* Cu₂Ag (I4/mmm): HSE06 hybrid DFT electronic DOS in a window of about ±0.4 eV centered on the Fermi energy 0.203 states/eV per atom
* IrCs₂Cl₄Br₂ (I4/mmm): DFT (PBEsol) electronic DOS in a window of about ±0.4 eV centered on the Fermi energy 0.659 states/eV per atom, spin polarisation near the Fermi level -30.08 %, maximum local spin moment 0.531 Bohr magnetons
* SnSrO₃ (P2₁/m), H_O defect (site 2 of 3), 1/18 substitution: r²SCAN+D3(BJ)-ATM total spin moment m_s of the cell 1 Bohr magnetons, maximum local spin moment 0.203 Bohr magnetons
* ordered In₀.₂Ga₀.₈N (Cm), Al_Ga defect (site 3 of 4), 1/12 substitution: optB88-vdW computed largest eigenvalue gap in the neighborhood of the Fermi level 1.307 eV, computed energy separation between the highest filled and lowest empty states 1.307 eV; vs experiment: In0.2Ga0.8N (alloy, P63mc): band gap = 2.4 eV (film, 298 K, n-type, corrected for Fermi energy using interpolated electron mass, resonant Raman scattering)